Calculated properties

r2SCAN+U gives orthopyroxene-type cobalt metasilicate a single-crystal elastic constant C11 of 183 GPa, a single-crystal elastic constant C12 of 61.0 GPa, a single-crystal elastic constant C13 of 52.5 GPa, a single-crystal elastic constant C22 of 215 GPa, a single-crystal elastic constant C23 of 82.5 GPa and a single-crystal elastic constant C33 of 162 GPa.